AlCl2I adsorbed on Al/Cu-terminated θ-CuAl2(101) by rev-vdW-DF2 => minimum adsorbate–surface Al–Cu distance 2.35 Å, minimum Al(ads)-Al(surf) bond distance 3.09 Å, minimum adsorbate–surface Cl–Al distance 2.35 Å, minimum adsorbate–surface I–Al distance 3.02 Å, maximum Al–Cl bond distance in the adsorbate 2.38 Å, Al–I bond length in the adsorbate 2.67 Å